{"formula": "Bi-substituted polar orthorhombic ZrO2 with Bi on 18.8% of cation sites and 4.69% of the O sites vacant to compensate it", "case": "zero stress, single Zr26Bi6O61 SQS, single domain, axis 1 ∥ long axis, axis 3 ∥ P (fluorite reference)", "xc": "r²SCAN+rVV10", "remark": "not checked against measurements; a more distorted form of the stress-free polar phase is lower", "d33,f of a substrate-clamped film along the c axis [pm/V]": -4.87}